Computed values

Calculations on ordered Zr0.5Ti0.5S3 [P-1, #2] with rVV10 yield a hole mass (harmonic mean over directions) of 0.762 m_e.
With vdW-DF-cx, we obtain for inverse spinel TiMg2O4 [Imma, #74] (remark: doubtful) a hole mass (harmonic mean over directions) of 1.792 m_e.